At the r²SCAN+U+rVV10 level, orthorhombic Mn2O6SiSn (Pnma) shows a mass density of 4.94 g/cm^3 and an energy relative to the most stable decomposition products of 94 meV per atom.

According to PBEsol, cubic Co3MoN4 (P-43m) has a mean atomic volume of 10.0 Å3/atom.

According to r2SCAN, trigonal Ru2SiTi2 (P3m1) has a theoretical energy gap of 0.00 eV.

According to r²SCAN+rVV10, monoclinic RhSbSe5Zr (Pm) has a mean atomic volume of 22.8 Å3/atom.

According to optB86b-vdW, trigonal AlInSTe (P3m1) has a formation enthalpy of -0.42 eV per atom.

At the r2SCAN level, orthorhombic N2TaZn (Pmma) shows a formation enthalpy of -0.74 eV per atom.

According to DD-r²SCANH with spin-orbit coupling, orthorhombic CsNaPdTe2 (Cmc21) has a theoretical energy gap of 1.48 eV.

According to r2SCAN, Fe2Pd4SeS3 (Cm) (no spin) has a mean atomic volume of 14.7 Å3/atom.